Calculated properties

## stannite Cu$_2$ZnSnS$_4$, Pd dopant on a Sn site (Pd$_\text{Sn}$), 1 in 4
PBEsol results
substitutional energy: 1.4 eV